Sc$_{4}$Sb$_{2}$AsSe (space group P2/m) was studied in r²SCAN, where its density of states at the Fermi level with spin-orbit coupling equals 0.28 per eV per atom.
ThCo$_{3}$ (space group R$\bar{3}$m) was studied in r²SCAN, where its magnetic moment equals 0.0 μB/atom.
La$_{2}$AsSe (space group R$\bar{3}$m) was studied in r²SCAN+rVV10, where its elastic stiffness constant C$_{11}$ equals 127 GPa, its elastic stiffness constant C$_{12}$ equals 39.0 GPa, its elastic stiffness constant C$_{13}$ equals 55.6 GPa, its elastic stiffness constant C$_{33}$ equals 106 GPa, its elastic stiffness constant C$_{44}$ equals 60.4 GPa and its elastic stiffness constant C$_{14}$ equals 24.0 GPa.
Within r²SCAN, YRhPd$_{2}$B (space group P4/mmm) is found to have a n(B 2p) per atom summed over filled states of 2.5 and a mean energy of the filled boron 2p states measured from the Fermi level of -4.78 eV.